Calculated properties

r²SCAN+rVV10 run on (1 1 0) La2YNi surface [P4mm], 4.9 Å film (remark: doubtful) finished: near-Fermi-level density of states (DOS, window half-width ≈ 0.2 eV) = 1.050 states/eV per atom
r2SCAN run on Ba3CaGa3 [P63/mmc] finished: near-Fermi-level density of states (DOS, window half-width ≈ 0.4 eV) = 0.552 states/eV per atom
HISS run on SnTiO3, neutral Sn antisite on the Ti site in a sheet, 30-atom cell finished: ionization potential (IP) = 6.53 eV
PBEsol run on CuCdAlS3 [Cm] finished: cell volume per atom = 20.0 Å3/atom